Calculated properties

With r2SCAN on HSE06 geometries, we obtain for a substitutional Bi impurity at the Hf site (BiHf) in monoclinic HfO2 (space group P21/c) (charge 0, spin 1/2, about C1 symmetry, nucleus: O with 2 Hf at 2.03 to 2.11 Å and 1 Bi at 2.13 Å, 2.13 Å from the atom with the most spin) (remark: this charge is never the stable one; in a test radical the isotropic part was over 25% off the all-electron value) an isotropic ¹⁷O hyperfine coupling a of -48.7 MHz and an axial ¹⁷O hyperfine coupling b (A∥ = a + 2b) of -17.6 MHz.